First-principles data

hybrid DFT (HSE06) gives a neutral Mg antisite on the Al site in Mg4Pt5Al (space group P4/mmm, #123) (40-atom cell, from the pure elements) (remark: doubtful: it includes the strain energy of another functional's geometry) a defect formation enthalpy ΔHf of 0.40 eV.
rVV10 gives a neutral S antisite on the Te site (site 6 of 6) in WMoSTe3 (space group P3m1, #156) (48-atom cell, from the pure elements) a defect formation enthalpy ΔHf of -1.21 eV.
OFR2 gives a neutral H interstitial in LaFeAl11 (space group P-1, #2) (26-atom cell, from the pure elements) (remark: doubtful: it includes the strain energy of another functional's geometry) a defect formation enthalpy ΔHf of 0.18 eV.
DFT (r2SCAN) gives a neutral Ag antisite on the Y site (site 2 of 2) in Y3Pd12Ag (space group P4/mmm, #123) (32-atom cell, from the pure elements) a defect formation enthalpy ΔHf of 3.50 eV.
r²SCAN+SOC predicts that a neutral Sn vacancy defect in a sheet of SnZnTe2 (36-atom cell, from the pure elements) (remark: doubtful: it includes the strain energy of another functional's geometry) has a defect formation enthalpy ΔHf of 1.37 eV.
DFT (r2SCAN) predicts that a neutral Se vacancy (site 2 of 3) in Pb7Se3Te4 (space group Cm) (42-atom cell, from the pure elements) has a defect formation enthalpy ΔHf of 2.62 eV.
DFT (PBEsol) predicts that a neutral Nb vacancy (next to 12 Mn, 3 Nb and 1 Si) in Nb3Mn8Si (space group P3m1) (36-atom cell, from the pure elements) has a defect formation enthalpy ΔHf of 3.96 eV.
hybrid DFT (HSE06) predicts that a neutral Al vacancy defect (13-fold site) in Ir3Al4 (space group R-3m, #166) (28-atom cell, Al-rich) (remark: doubtful: it includes the strain energy of another functional's geometry) has a defect formation enthalpy ΔHf of 3.99 eV.
r²SCAN+SOC gives a neutral Mo antisite on the Ta site (site 2 of 2) in Ta3Mo5 (space group Cmmm, #65) (32-atom cell, Mo-rich) (remark: doubtful: it includes the strain energy of another functional's geometry) a defect formation enthalpy ΔHf of -0.15 eV.
PET-OMat-S (machine-learned potential) predicts that a neutral Zn vacancy in WFe4Zn (space group F-43m) (24-atom cell, from the pure elements) has a defect formation enthalpy ΔHf of 2.23 eV.
r²SCAN+rVV10 gives a neutral Pt vacancy defect in a sheet of MnPt3O8 (36-atom cell, from the pure elements) (remark: not the ground state) a defect formation enthalpy ΔHf of 4.23 eV.
hybrid DFT (HSE06) predicts that a neutral Ca vacancy defect (16-fold site) in Ca3Pt2Ni7 (space group R-3m, #166) (36-atom cell, from the pure elements) (remark: doubtful: it includes the strain energy of another functional's geometry) has a defect formation enthalpy ΔHf of 1.32 eV.
DFT (PBEsol) predicts that a neutral Sb antisite on the Ga site (site 3 of 3) in Ga6AsSb5 (space group C2, #5) (36-atom cell, from the pure elements) (remark: doubtful) has a defect formation enthalpy ΔHf of 1.60 eV.
PET-MAD-S 1.6 (machine-learned potential) predicts that a neutral Pd vacancy defect in Bi2Pd (space group Fm-3m, #225) (24-atom cell, Pd-rich) has a defect formation enthalpy ΔHf of 0.95 eV.
DFT (r2SCAN) predicts that a neutral Ag-on-La antisite in SrLaAgSe3 (space group C2/m) (36-atom cell, from the pure elements) (remark: doubtful: it includes the strain energy of another functional's geometry) has a defect formation enthalpy ΔHf of 6.71 eV.
DFT (LDA) predicts that a neutral native Zn interstitial in YNiZnSi2 (space group I-4m2, #119) (25-atom cell, from the pure elements) (remark: doubtful: it includes the strain energy of another functional's geometry) has a defect formation enthalpy ΔHf of 2.63 eV.
r²SCAN+SOC gives a neutral native S interstitial in SrAc2S2H4 (space group I4/mmm, #139) (45-atom cell, from the pure elements) (remark: doubtful: it includes the strain energy of another functional's geometry) a defect formation enthalpy ΔHf of -1.46 eV.
MACE-MPA-0 (machine-learned potential) predicts that a neutral Au vacancy defect in SrAuBi (space group P63mc, #186) (24-atom cell, from the pure elements) has a defect formation enthalpy ΔHf of 0.46 eV.
DFT (LDA) gives a neutral Ir vacancy (next to 10 Ir and 2 Zn) in Ir7Zn (space group Fm-3m) (32-atom cell, Zn-rich) (remark: doubtful: it includes the strain energy of another functional's geometry) a defect formation enthalpy ΔHf of 2.78 eV.
DFT (r2SCAN) predicts that a neutral Sr-on-Te antisite in SrGa2Se2Te2 (space group Cccm) (28-atom cell, from the pure elements) (remark: doubtful: it includes the strain energy of another functional's geometry) has a defect formation enthalpy ΔHf of 1.01 eV.
DFT (PBEsol) gives a neutral Ag vacancy defect (13-fold site) in Pd2Ag7 (space group P-62m, #189) (27-atom cell, Ag-rich) a defect formation enthalpy ΔHf of 1.41 eV.
hybrid DFT (HSE06) predicts that a neutral native Au interstitial in AuCu5Sn3Bi3 (space group P3m1, #156) (36-atom cell, from the pure elements) (remark: doubtful: it includes the strain energy of another functional's geometry) has a defect formation enthalpy ΔHf of -0.11 eV.
DFT (LDA) gives a neutral Al-on-Ti antisite (16-fold site) in Ti6Al7 (space group R-3m) (52-atom cell, Ti-rich) (remark: doubtful: it includes the strain energy of another functional's geometry) a defect formation enthalpy ΔHf of 1.92 eV.
r²SCAN+SOC gives a neutral Ta vacancy defect (site 2 of 2) in Ta3Ti2C5 (space group R-3m, #166) (40-atom cell, from the pure elements) (remark: doubtful: it includes the strain energy of another functional's geometry) a defect formation enthalpy ΔHf of 3.98 eV.
hybrid DFT (HSE06) predicts that a neutral Zr-on-Bi antisite in HfZrBi (space group I4mm) (27-atom cell, from the pure elements) (remark: doubtful: it includes the strain energy of another functional's geometry) has a defect formation enthalpy ΔHf of 1.46 eV.
SG4 predicts that a neutral Au antisite on the Pd site (site 3 of 3) in Pd5Au (space group C2/m, #12) (36-atom cell, Au-rich) (remark: doubtful: it includes the strain energy of another functional's geometry) has a defect formation enthalpy ΔHf of -0.21 eV.
PET-OMat-S (machine-learned potential) gives a neutral Sr antisite on the Ca site (site 2 of 2) in SrCa2YSe4 (space group P2/m, #10) (32-atom cell, from the pure elements) a defect formation enthalpy ΔHf of 0.16 eV.
r²SCAN-L gives a neutral B interstitial in Ba2PtInO6 (space group Fm-3m, #225) (30-atom cell, from the pure elements) (remark: doubtful: it includes the strain energy of another functional's geometry) a defect formation enthalpy ΔHf of -0.57 eV.
DFT (PBEsol) predicts that a neutral Pt vacancy in Pt2AuCu9 (space group P4/mmm) (48-atom cell, from the pure elements) has a defect formation enthalpy ΔHf of 2.11 eV.
AM05 gives a neutral Pd vacancy (site 3 of 4) in YNb2Pd9 (space group I4/mmm) (24-atom cell, from the pure elements) (remark: doubtful: it includes the strain energy of another functional's geometry) a defect formation enthalpy ΔHf of 2.40 eV.
DFT (PBEsol) gives a neutral Te vacancy defect (site 2 of 3) in SnGe4S2Te3 (space group Cm, #8) (30-atom cell, from the pure elements) a defect formation enthalpy ΔHf of 1.65 eV.
DFT (PBEsol) gives a neutral B interstitial in VCoPt14 (space group P4/mmm, #123) (32-atom cell, from the pure elements) a defect formation enthalpy ΔHf of -0.08 eV.